First-principles data

We ran PBEsol on C6Ge3Si5 (R3m) and found that its formation energy is 0.40 eV per atom.
We ran HSE06 on SnAsO4F (C2/m) and found that its formation energy is -1.61 eV per atom.
When BaAl2TiO6 (R32) is calculated with HSE06, the formation energy is -2.77 eV per atom.
When TiCrFe2Ir2Al2 (P-4m2) is calculated with WC (remark: not the ground state), the formation energy is -0.51 eV per atom.
When LiBiS (P2_1/m) is calculated with vdW-DF2, the formation energy is -0.87 eV per atom.
When Y4AuAsSe2 (P-1) is calculated with BEEF-vdW (remark: doubtful: it includes the strain energy of another functional's geometry), the formation energy is -1.46 eV per atom.
We ran LDA on Sr2Pd2Ag (C2/c) and found that its formation energy is -0.57 eV per atom.
We ran BEEF-vdW on Sc4CoGa3 (Pmm2) (remark: doubtful: it includes the strain energy of another functional's geometry) and found that its formation energy is -0.50 eV per atom.
We ran rev-vdW-DF2 on Mo4SeTe7 (Pm) and found that its formation energy is -0.30 eV per atom.
We ran PBEsol on Pb2P2O5 (Immm) and found that its formation energy is -1.08 eV per atom.
We ran PBEsol on Ta5C3As2 (R-3m) and found that its formation energy is -0.64 eV per atom.
We ran LDA on AgCu5Sn2 (Pmm2) (remark: doubtful: it includes the strain energy of another functional's geometry) and found that its formation energy is 0.02 eV per atom.